{"formula": "CdSe(10-10)–YAs interface", "xc": "r²SCAN with HSE06 band edges", "remark": "this method failed a lab check: a barrier's change between two contacts on one III–V crystal; this method failed a lab check: a barrier's change between two nitrides or other such compounds on Si or Ge", "electron barrier [eV]": -0.229, "hole barrier [eV]": 1.64}
{"formula": "Ni(001) in contact with CaSnO₃(001) (orthorhombic perovskite type)", "xc": "r²SCAN+rVV10 with HSE06 band edges", "electron barrier [eV]": 0.847}
{"formula": "AlB2-type ThNi₂(10-11) on a hexagonal WC(10-11) substrate", "xc": "r²SCAN+rVV10", "work of separation [J/m²]": 3.90, "shortest distance across [Å]": 1.98, "contact potential [eV]": -0.772}
{"formula": "film of orthorhombic PbO(100) on antifluorite Li₂O(111)", "xc": "r²SCAN+rVV10 with HSE06 band edges", "valence offset (film less substrate) [eV]": -0.145, "conduction offset (film less substrate) [eV]": -3.91}
{"formula": "Cm InGa3N4(010) [wurtzite (11-20)] on I41/a BaMoO4(001)", "xc": "r²SCAN+rVV10 with HSE06 band edges", "valence offset (film less substrate) [eV]": 2.50, "conduction offset (film less substrate) [eV]": -0.832}
{"formula": "film of tetragonal InGaSb₂(001) [zincblende (100)] on cubic NaF(100)", "xc": "r²SCAN+rVV10 with HSE06 band edges", "valence offset (film less substrate) [eV]": 5.99, "conduction offset (film less substrate) [eV]": -2.73}
{"formula": "cubic Nb₃Sn(100) on a cubic HfN(100) substrate", "xc": "r²SCAN+rVV10", "work of separation [J/m²]": 3.03, "shortest distance across [Å]": 2.22, "contact potential [eV]": 1.36}
{"formula": "I-4 ZnAl2Se4(001) on I-42m Cu2CdGeSe4(001)", "xc": "r²SCAN+rVV10", "work of separation [J/m²]": 1.08, "shortest distance across [Å]": 2.35, "interface dipole [eV]": 1.50}
{"formula": "hexagonal ZrB₂(11-20) deposited on monoclinic Lu₂WO₆(100)", "xc": "r²SCAN+rVV10 with HSE06 band edges", "remark": "this method failed a lab check: a barrier's change between two metals on one substrate", "electron barrier [eV]": 0.410, "hole barrier [eV]": 4.33}
{"formula": "film of cubic BP(110) on tetragonal BPO₄(100)", "xc": "r²SCAN+rVV10 with HSE06 band edges", "valence offset (film less substrate) [eV]": 4.55, "conduction offset (film less substrate) [eV]": -3.13}
{"formula": "face-centered cubic Ag(110) on a tetragonal PbTiO₃(100) substrate, fit 2", "xc": "r²SCAN+rVV10", "remark": "this method failed a lab check: work of separation", "work of separation [J/m²]": 1.01}
{"formula": "Ta(110) in contact with LiTaO₃(10−10) (lithium niobate type)", "xc": "r²SCAN+rVV10", "spacing [Å]": 1.29}
{"formula": "Bi₄Au₃Cs₂", "sg": "#69", "xc": "r²SCAN", "formation energy [eV/atom]": -0.3}
{"formula": "tetragonal InBi(001) on a face-centered cubic Ag(111) substrate", "xc": "r²SCAN+rVV10", "work of separation [J/m²]": 0.970, "shortest distance across [Å]": 2.89, "contact potential [eV]": -0.0884}
{"formula": "WSe2 on GeI2", "xc": "r²SCAN+rVV10 with HSE06 band edges", "electron barrier from the lower sheet into the upper [eV]": 0.0749}
{"formula": "film of tetragonal MgF₂(110) on tetragonal Sr₄As₂O(110)", "xc": "r²SCAN+rVV10 with HSE06 band edges", "valence offset (film less substrate) [eV]": -7.09, "conduction offset (film less substrate) [eV]": 0.798}